First-principles data

- ZnPSeS2 (C2/m): r2SCAN+rVV10 C44 5.6 GPa, C55 6.9 GPa, C66 35.5 GPa, C15 3.1 GPa, C25 -1.9 GPa, C35 -1.1 GPa
- SrSn (Cmcm): r2SCAN C11 69.1 GPa, C12 18.0 GPa, C13 21.3 GPa, C22 66.7 GPa, C23 20.9 GPa, C33 68.2 GPa